Ti$_{8}$GaSb$_{2}$ (No. 12) by DFT (r2SCAN) => field gradient Vzz (Ga) -1.64 ×10²¹ V/m², field gradient's asymmetry (Ga) 0.87, quadrupole coupling size (Ga) 6.77 MHz, highest NQR line (Ga) 3.79 MHz, field gradient Vzz (Sb) 6.10 ×10²¹ V/m², field gradient's asymmetry (Sb) 0.24
SrAu$_{2}$F$_{8}$ (No. 82) by DFT (r2SCAN) => electron density of states mass 13 m_e, effective density of conduction states at 300 K 1.1e+21 per cm³, distance to the next conduction band 0.01 eV, hole mass 29 m_e, hole density of states mass 21 m_e, effective density of valence states at 300 K 2.3e+21 per cm³
Cu$_{7}$GaAl$_{4}$ (No. 2) by DFT (r2SCAN) => mean Bader charge (Cu) -0.72 e, mean Bader charge (Ga) -0.13 e, mean Bader charge (Al) 1.29 e
ScHf$_{2}$Cu$_{4}$Ge$_{4}$ (No. 71) by DFT (r2SCAN) => permittivity at 633 nm (ε1) 11, permittivity at 633 nm (ε2) 20
Ba$_{2}$Ag(BO$_{3}$)$_{2}$ (No. 12) by DFT (r2SCAN) => nearest neighbours (B–O) 1.35 Å, nearest neighbours (Ag–O) 2.15 Å, nearest neighbours (Ba–O) 2.66 Å
KNaAuP (No. 11) by r²SCAN with spin–orbit coupling => valence spin splitting 0.00 meV, valence spin splitting coefficient α 0.00 eV Å, conduction spin splitting 0.00 meV, conduction spin splitting coefficient α 0.00 eV Å
C$_{5}$H$_{5}$N$_{9}$O$_{6}$ (No. 2) by r²SCAN+rVV10 => electron mass (at 13° from [111]) 3.5 m_e, electron mass (at 29° from [11−1]) 7.7 m_e, electron mass (at 25° from [1−10]) 8.6 m_e
Ca$_{2}$OBrF (No. 12) by hybrid DFT (HSE06) => calculated band gap 5.16 eV
Ca2Ag2Sn (P4/mbm) by DFT (r2SCAN) => width of hyperbolic range 0.00 eV, mean interband ε2 from 800 to 2500 nm 35
LaMoO$_{4}$ (No. 125) by r²SCAN+U => distance to the next valence band of its spin 2.31 eV
VWSi$_{4}$ (No. 12) by DFT (r2SCAN) => field gradient Vzz (V) -2.44 ×10²¹ V/m², field gradient's asymmetry (V) 0.13, quadrupole coupling size (V) 3.07 MHz, highest NQR line (V) 0.657 MHz, field gradient Vzz (W) -15.2 ×10²¹ V/m², field gradient's asymmetry (W) 0.14
Pd$_{7}$Pt$_{4}$Cu (No. 164) by DFT (r2SCAN) => resistivity times mean free path along worst axis 11.5 ×10⁻¹⁶ Ω m², spin polarisation of current 6 %
KGdCl$_{4}$ (No. 2) by r²SCAN+rVV10 => hole mass (at 19° from [1−10]) 2.8 m_e, hole mass (at 17° from [10−1]) 4.2 m_e, hole mass (at 13° from [111]) 10 m_e
Ra$_{3}$In$_{2}$UO$_{9}$ (No. 164) by DFT (r2SCAN) => hole mass (in the ab plane) 1.8 m_e, hole mass (along c) 47 m_e
Fr$_{2}$RaU$_{2}$O$_{7}$ (No. 139) by r²SCAN+U shifted to the HSE06 gap => refractive index at 589 nm (across c) 1.99, refractive index at 589 nm (along c) 2.04
NaPb$_{2}$ICl$_{4}$ (No. 12) by r²SCAN+rVV10 => field gradient Vzz (I) -30.1 ×10²¹ V/m², field gradient's asymmetry (I) 0.48, quadrupole coupling size (I) 501 MHz, highest NQR line (I) 144 MHz
YAl$_{3}$Cl$_{12}$ (No. 151) by r²SCAN+rVV10 => nearest neighbours (Al–Cl) 2.09 Å, nearest neighbours (Y–Cl) 2.73 Å
SrIrAl (No. 129) by DFT (r2SCAN) => width of hyperbolic range 0.00 eV, mean interband ε2 from 800 to 2500 nm 32
Mg$_{3}$HfZr (No. 186) by DFT (r2SCAN) => mean Bader charge (Mg) 0.97 e, mean Bader charge (Hf) -1.41 e, mean Bader charge (Zr) -1.49 e
Ba$_{2}$PdNpS$_{6}$ (No. 12) by r²SCAN+rVV10 => mean Bader charge (Ba) 1.53 e, mean Bader charge (Pd) 0.58 e, mean Bader charge (Np) 1.92 e, mean Bader charge (S) -0.93 e
AgHgRhCl$_{6}$ (No. 163) by DFT (r2SCAN) => calculated least direct gap with spin-orbit coupling 1.81 eV
VAsTe4 (C2/m) by r²SCAN+rVV10 => states at Fermi level with spin-orbit coupling 0.27 per eV per atom
NaRaTaSe4 (P21/m) by r²SCAN+rVV10 => mean Bader basin volume (Na) 10.5 Å³, mean Bader basin volume (Ra) 32.1 Å³, mean Bader basin volume (Ta) 15.8 Å³, mean Bader basin volume (Se) 39.6 Å³
RbKZn$_{2}$Sb$_{2}$ (No. 164) by r²SCAN+rVV10 => distance to the next valence band 0.00 eV